Calculated properties

ωB97X-D3(BJ) predicts that the gas-phase ligand exchange MoO2Cl2 + BH3 → MoH(O)2Cl + BH2Cl has a R_Mo–Cl (reacting bond in reactant 1) of 2.24 Å, a Mo-Cl Mayer BO (reacting bond, reactant 1) of 1.00, a net charge on the Mo atom in reactant 1 by Hirshfeld partitioning of 0.89 e, a reacting B-H bond distance in reactant 2 of 1.20 Å, a Mayer bond order of the reacting B-H bond in the second reactant of 0.98 and a Hirshfeld charge on B in the second reactant of 0.18 e.
ωB97X-D3(BJ) predicts that the silyl-transfer reaction MoCl4 + SiH2Cl2 → Mo(SiHCl2)Cl3 + HCl in the gas phase has a R_Mo–Cl (reacting bond in reactant 1) of 2.22 Å, a Mo-Cl Mayer BO (reacting bond, reactant 1) of 1.12, a net charge on the Mo atom in reactant 1 by Hirshfeld partitioning of 0.61 e, a reacting H-Si bond distance in reactant 2 of 1.47 Å and a Mayer bond order of the reacting H-Si bond in the second reactant of 0.94.
ωB97X-D3(BJ) gives gaseous MoCl2(NCMe)⁻ (quartet, anion of: (acetonitrile)dichloromolybdenum) (remark: a ground state's spin is unsure) a Mo–Cl interatomic distance (central atom to ligand) of 2.396 Å, a d(Mo–N) of 2.004 Å, a Cl–Mo–Cl interatomic angle of 93 deg and a chlorine–molybdenum–nitrogen angle of 131 deg.
ωB97X-D3(BJ) predicts that MoCl4 + CH3CH(CH3)OH → Mo(CH3CH(CH3)O)Cl3 + HCl (protonolysis, gas phase) has a R_Mo–Cl (reacting bond in reactant 1) of 2.22 Å, a Mo-Cl Mayer BO (reacting bond, reactant 1) of 1.12, a net charge on the Mo atom in reactant 1 by Hirshfeld partitioning of 0.61 e, a reacting H-O bond distance in reactant 2 of 0.96 Å and a Mayer bond order of the reacting H-O bond in the second reactant of 0.98.
ωB97X-D3(BJ) gives the gas-phase conversion of MoF6 to MoClF5 via protonolysis by HCl with release of HF a r(Mo–Cl) for the bond formed in the first product of 2.24 Å, a Mayer bond order (MBO) of the newly formed Mo–Cl bond in the first product of 1.19, a first product's Hirshfeld charge on molybdenum of 1.06 e, a r(H–F) for the bond formed in the second product of 0.93 Å and a Mayer bond order between the newly bonded H and F atoms in the second product of 0.97.
ωB97X-D3(BJ) gives gaseous MoCl(NCMe)⁺ (quintet, cation of: (acetonitrile)chloromolybdenum) a d(Mo–Cl) of 2.222 Å, a d(Mo–N) of 2.083 Å and a chlorine–molybdenum–nitrogen angle of 110 deg.
ωB97X-D3(BJ) gives the transition state of the gas-phase protolysis MoCl5 + H2O2 → Mo(OOH)Cl4 + HCl (doublet path) an interatomic distance R(Mo-Cl) of the cleaving bond of 2.62 Å, a Mo-Cl Mayer bond order (breaking bond) of 0.57, an interatomic distance R(H-O) of the cleaving bond of 1.36 Å, a H-O Mayer bond order (breaking bond) of 0.26, a r(Mo–O) for the bond being formed of 2.00 Å and a Mayer bond order of the developing molybdenum–oxygen bond of 0.80.
ωB97X-D3(BJ) predicts that the gas-phase conversion of MoO2F2 to MoO2ClF via protonolysis by HCl with release of HF has a r(Mo–Cl) for the bond formed in the first product of 2.24 Å, a Mayer bond order (MBO) of the newly formed Mo–Cl bond in the first product of 0.99, a first product's Hirshfeld charge on molybdenum of 0.99 e, a r(H–F) for the bond formed in the second product of 0.93 Å and a Mayer bond order between the newly bonded H and F atoms in the second product of 0.97.